crystal & symmetry & case & method & remark & result \\
\hline
CuAl & C2/m & Mg$_\text{Al}$ defect, crystallographic position 2d, occupied by Al in the ideal crystal, for the cell choice having β = 125° & DFT-PBEsol & not checked against measurements & formation energy relative to that of Mg's most stable site (extreme Cu-rich limit, where a native defect costs no energy) 0.20 eV; formation energy relative to that of Mg's most stable site (extreme Al-rich limit, where a native defect costs no energy) 0.20 eV; formation energy relative to that of Mg's most stable site (chemical potentials midway between their two extremes) 0.20 eV \\
Mo$_{3}$Al & Pm$\bar{3}$n & Mg$_\text{Mo}$ defect & DFT-r2SCAN & not checked against measurements & formation energy relative to that of Mg's most stable site (extreme Mo-rich limit, where a native defect costs no energy) 1.94 eV; formation energy relative to that of Mg's most stable site (extreme Al-rich limit, where a native defect costs no energy) 0.00 eV; formation energy relative to that of Mg's most stable site (chemical potentials midway between their two extremes) 0.56 eV \\